DFT results

a-InGaZnO4 model prepared by cooling at 3 K/ps, O atom (bonded to 1 In, 2 Ga and 1 Zn; 2.76 Å from the defect) at an O vacancy holding two H (charge 0; as two H on metals; the missing O was bonded to 3 In and 1 Zn; nearest metals Zn at 1.9 Å, In at 2.2 Å, In at 2.2 Å, In at 2.3 Å and Ga at 3.1 Å) | LAK on r²SCAN geometries (remark: such values missed their lab check; a learned potential made the glass) | ¹⁷O quadrupolar coupling constant C_Q -2.09 MHz